First-principles data

Within PBEsol, orthorhombic perovskite lanthanum scandate (+4.5% strain along the [100] axis, no transverse cell relaxation) is found to have a strain-induced change in total energy of 19.94 meV/atom and a σ_uniaxial (tensile > 0) of 10.54 GPa.